Q: What does r²SCAN give for tetragonal Ti2AgC in P4/nmm, No. 129?
A: The formation energy from the elements is -0.50 eV per atom.

Task: estimate the r²SCAN result for rhombohedral Zr3C2Bi2 in R-3m, No. 166.
Answer: formation energy from the elements -0.79 eV per atom

Q: What does r²SCAN give for tetragonal YNi2Si2 in I4/mmm, No. 139?
A: The formation energy from the elements is -0.87 eV per atom.

Q: What does r2SCAN+rVV10 give for trigonal KHf2As3 in P-3m1, No. 164?
A: The formation energy from the elements is -1.02 eV per atom.